Computed values

Ga5AlP4As2 (Cm) by r2SCAN -> orientationally averaged effective hole mass (harmonic average) 0.219 m0
Rb2GeClBr3 (Immm) by HSE06 -> orientationally averaged effective hole mass (harmonic average) 0.194 m0
Pb2SnSeTe2 (P3m1) by optB86b-vdW (remark: doubtful) -> orientationally averaged effective hole mass (harmonic average) 0.092 m0
CsRb2MgBr5 (cesium rubidium magnesium bromide) (Immm, no. 71) by PBEsol (remark: doubtful) -> orientationally averaged effective hole mass (harmonic average) 1.954 m0